Compound	Symmetry	System	Functional	Remark	Result	experiment
Ir3MoHf4	I4/mmm	-	r2SCAN meta-GGA	62% if the elements aren't told apart	share of the equilibrium shape on its main form of face 34 %	-
AlNb3C2	P63/mmc	-	r2SCAN meta-GGA	-	bulk modulus 213 GPa	-
Nb10Ba9O30	P-1	(21-1) slab	r2SCAN meta-GGA	-	surface energy 1.18 J/m2	-
Zn2BaO3	Immm	-	HSE06 hybrid DFT	-	magnetic moment 0.00 μB/atom	-
quadruple perovskite Ru4Cu3CaO12	-	(321) slab	r2SCAN meta-GGA	-	surface energy 1.52 J/m2	-
Pb7Sn8NbTe16	Cm	-	r2SCAN+rVV10	-	density 7.25 g/cm³; energy above competing phases 56 meV/atom; cohesive energy 3.35 eV/atom; states at Fermi level 0.00 per eV per atom	-
monoclinic Cu2SiS3	-	Ti_Si center	r2SCAN, against HSE06's band edges	-	defect's acceptor level, above the valence-band top 1.64 eV; defect's deepest level, from the nearer band edge 0.82 eV; peak of the defect's emission 1.50 eV; defect's classical barrier to capture 3.93 eV	-
Mo4Sm2BaO16	C2/c	-	r2SCAN meta-GGA	-	formation energy -2.74 eV/atom	-
Zn18CdMg17Se18S18	P3m1	-	r2SCANh	-	formation energy -1.26 eV/atom	-
GaGd3O	Pm-3m	-	r2SCAN+rVV10	-	density 8.73 g/cm³; energy above competing phases 35 meV/atom; cohesive energy 5.27 eV/atom; states at Fermi level 0.40 per eV per atom	-
Al3Pt2La	C2/m	-	r2SCAN meta-GGA	-	density 8.92 g/cm³; energy above competing phases 20 meV/atom; cohesive energy 5.45 eV/atom; states at Fermi level 0.45 per eV per atom	-
InTi2N	P63/mmc	V_N^× center, N-rich	r2SCAN meta-GGA	-	formation energy 4.78 eV	-
Sc2ZnO4	Fd-3m	-	r2SCAN meta-GGA	-	density 4.38 g/cm³; energy above competing phases 41 meV/atom; cohesive energy 6.17 eV/atom	-
V15Zr8SbO56	R3	-	r2SCAN meta-GGA	-	volume 17.6 Å³/atom	-
fluorite-type SrF2	-	spin-restricted	r2SCAN meta-GGA	-	density 4.30 g/cm³; cohesive energy 5.41 eV/atom	SrF2 (Fm-3m): cohesive energy = 5.28 eV per atom (heats of formation); SrF2 (cubic, Fm-3m): density = 4.277 g/cm³ (single crystal, 300 K)
scheelite-type YVO4	I41/a	Pd on Y's site	r2SCAN, against HSE06's band edges	-	defect's donor level, below the conduction-band bottom 2.83 eV; defect's acceptor level, above the valence-band top 1.82 eV; defect's deepest level, from the nearer band edge 1.82 eV	-
ordered ZnSe0.5S0.5	P-4m2	-	r2SCAN+rVV10	-	density 4.82 g/cm³; energy above competing phases 10 meV/atom; cohesive energy 3.18 eV/atom	-
Ti6ZnN4	Cmcm	-	r2SCAN meta-GGA	-	formation energy -1.53 eV/atom	-
langasite-type TaGa3Sr3Si2O14	-	(10-10) slab	band alignment in G0W0 (on r2SCAN's bands)	-	ionisation energy by G0W0 at the most stable face 8.74 eV; electron affinity by G0W0 2.02 eV	-
InTi3N	P4/mmm	spin-restricted	r2SCAN meta-GGA	-	density 6.18 g/cm³; cohesive energy 5.22 eV/atom; states at Fermi level 0.836 per eV per atom	InTi3N (cubic, Pm-3m): density = 6.15 g/cm³ (X-ray density)
Sc15IrW16N48	P1	-	r2SCAN meta-GGA	-	volume 11.6 Å³/atom	-
GaLiS2	Pna21	-	r2SCAN meta-GGA	-	magnetic moment 0.00 μB/atom	-
ZnTi2N MAX phase	-	-	r2SCAN meta-GGA	-	formation energy -1.14 eV/atom	-
Co20Ti3B6	Fm-3m	compare: mixture	RPBE against the same mixture relaxed again	-	energy in RPBE above the mixture of its competing phases 4 meV per atom	-
Ni7Zr2	C2/m	(011) slab, spin-restricted	r2SCAN meta-GGA	-	surface energy 2.50 J/m2	-
Al2SiS	I-42d	-	HSE06+D3	-	volume 20.9 Å³/atom	-
CrO5P	P4/n	-	r2SCAN+U+rVV10	-	exfoliation energy 24.7 meV/Å²	-
ZnLiNaTe2	P3m1	-	r2SCAN+rVV10	-	magnetic moment 0.00 μB/atom	-
Ca4Al6O13	I-43m	(110) surface	r2SCAN+rVV10	a learned potential puts a cut that couldn't be used 1.15 J/m² lower	semilocal electron affinity 2.47 eV; semilocal ionisation energy 6.90 eV	-
BeCdSe2	Pna21	-	r2SCAN+rVV10, at 300 K with vibrations	-	volume at 300 K with vibrations by r2SCAN 22.16 Å³ per atom	-
Zn3BeTe4	P-43m	(210) surface	r2SCAN meta-GGA	-	surface energy 0.44 J/m2	-
Al4Sb3As	I-42m	-	r2SCAN+rVV10	-	density 4.15 g/cm³; energy above competing phases 16 meV/atom; cohesive energy 3.62 eV/atom	-